{"formula": "AgZnPO4", "sg": "I-4", "xc": "r²SCAN", "electron band mass [m_0]": 0.44}
{"formula": "LaY3P4", "sg": "#221", "xc": "vdW-DF-C09", "remark": "doubtful: it includes the strain energy of another functional's geometry", "ΔEf [eV atom⁻¹]": -1.66}
{"formula": "Ga2CO", "sg": "#166", "case": "constrained to the Al2CO lattice", "xc": "PBEsol", "remark": "without LO-TO splitting", "highest Γ-point phonon frequency [cm-1]": 730}
{"formula": "Mg3Sc4Ru", "sg": "#123", "xc": "r2SCAN+rVV10", "density of states within about 0.2 eV of the Fermi energy [states/eV per atom]": 0.634}
{"formula": "Cs2RbAsF6", "sg": "#225", "xc": "r²SCAN", "a [Å]": 9.431, "calculated density [g/cm^3]": 4.278, "mean nearest-neighbour distance [Å]": 2.375}
{"formula": "Hf2TaNb3C4", "sg": "#5", "xc": "PBEsol", "bulk modulus [GPa]": 220}
{"formula": "PdNiO2", "sg": "#166", "xc": "HSE06", "remark": "doubtful: the run may have ended in a false, metastable or unconverged electronic or spin state", "ΔEf [eV atom⁻¹]": -0.62}
{"formula": "La2PtS", "sg": "#166", "xc": "PBEsol", "ΔEf [eV atom⁻¹]": -1.55}
{"formula": "InAl3P3Bi", "sg": "P3m1", "case": "at 3 GPa", "xc": "HSE06", "calculated minimum direct energy gap [eV]": 0.369}
{"formula": "InAl3NSb3", "sg": "#160", "xc": "MS0", "ΔEf [eV atom⁻¹]": -0.08}
{"formula": "K2ThSb2", "sg": "#164", "xc": "r²SCAN", "remark": "without LO-TO splitting", "highest Γ-point phonon frequency [cm-1]": 144}
{"formula": "CaMgTi2O6", "sg": "R3", "xc": "rigid-ion Morse (force field)", "bulk modulus [GPa]": 149}
{"formula": "KPd2H", "sg": "Fd-3m", "xc": "HSE06", "calculated energy gap [eV]": 0.92}
{"formula": "KTaAs2", "sg": "#122", "case": "biaxially strained by +1.6% in the (001) plane, cell otherwise fixed", "xc": "mTASK", "calculated minimum direct energy gap [eV]": 1.111}
{"formula": "Sc2ZnAl3", "sg": "#166", "xc": "r²SCAN", "density of states within about 0.2 eV of the Fermi energy [states/eV per atom]": 0.657}
{"formula": "TiTa2W3", "sg": "#35", "xc": "EAM (force field)", "Voigt–Reuss–Hill shear modulus [GPa]": 90.79, "Hill Young's modulus EH [GPa]": 238.8, "Poisson's ratio νH in the Hill approximation": 0.315, "longitudinal sound speed in the polycrystalline material [km s⁻¹]": 4.610, "speed of sound (shear waves, polycrystal) [km s⁻¹]": 2.395, "Debye temperature ΘD from the average sound velocity [K]": 311.5}
{"formula": "RbCa2O6I", "sg": "#148", "xc": "PBEsol", "ΔEf [eV atom⁻¹]": -1.83}
{"formula": "CuPS4", "sg": "#2", "xc": "HSE06+D3(BJ)", "volume [Å^3/atom]": 22.8}
{"formula": "Ag3Co3SeS5", "sg": "Cm", "xc": "MACE-MPA-0+D3(BJ) (machine-learned potential)", "ΔEf [eV atom⁻¹]": -0.34}
{"formula": "Y4GaAs5", "sg": "#44", "xc": "PBEsol", "remark": "without LO-TO splitting", "highest Γ-point phonon frequency [cm-1]": 229}
{"formula": "PbGe4SiN8", "sg": "#160", "xc": "PBEsol", "volume [Å^3/atom]": 10.5}
{"formula": "Ti2MoPd", "sg": "#123", "xc": "AM05", "density of states within about 0.2 eV of the Fermi energy [states/eV per atom]": 0.700, "Fermi-surface average of vF [10⁵ m/s]": 3.277}
{"formula": "LaRu2GeP", "sg": "#107", "case": "ε_biax = -1% in the (001) plane", "xc": "HSE06", "softest optical mode frequency at q = 0 (negative if unstable) [cm-1]": 120.3}
{"formula": "ScGaAl2N4", "sg": "#160", "xc": "PBEsol", "bulk modulus [GPa]": 179}
{"formula": "MnCo4Al2In", "sg": "#47", "xc": "PBEsol", "remark": "without LO-TO splitting", "highest Γ-point phonon frequency [cm-1]": 347}
{"formula": "Ca4AsSbO", "sg": "#107", "case": "ε_biax = -0.8% in the (100) plane", "xc": "MACE-MPA-0 (machine-learned potential)", "volume [Å^3/atom]": 24.7}
{"formula": "BaMn2SbAs", "sg": "#107", "xc": "PBEsol+DMFT", "remark": "not the ground state", "largest lasting magnetic moment of any d shell in the paramagnetic regime [μB]": 2.844, "largest instantaneous d-shell magnetic moment [μB]": 3.183}
{"formula": "Y6Co4NiPd", "sg": "#139", "case": "+2.4% [100] uniaxial strain", "xc": "HSE06", "net magnetic moment μ [μB/atom]": 0.21}
{"formula": "ScZn2", "sg": "#191", "xc": "r²SCAN", "a [Å]": 4.306, "lattice constant c [Å]": 3.196, "calculated density [g/cm^3]": 5.686, "mean nearest-neighbour distance [Å]": 2.642, "minimum nearest-neighbour distance for Zn [Å]": 2.486}
{"formula": "CaVMnP2", "sg": "#119", "xc": "PBEsol", "elastic stiffness coefficient c13 [GPa]": 59.09, "elastic stiffness coefficient c33 [GPa]": 63.89, "elastic stiffness coefficient c44 [GPa]": 69.56, "maximum spin magnetic moment on a single atom [μB]": 2.077, "Poisson's ratio νH in the Hill approximation": 0.254, "longitudinal sound speed in the polycrystalline material [km s⁻¹]": 5.508}
{"formula": "Ba4Se2BrCl3", "sg": "#8", "xc": "PBEsol", "static dielectric constant": 10.1}
{"formula": "ordered MgSe0.25Te0.75", "sg": "#121", "case": "ε_biax = -1.6% in the (001) plane", "xc": "PET-OMat-S+D3(BJ) (machine-learned potential)", "volume [Å^3/atom]": 30.7}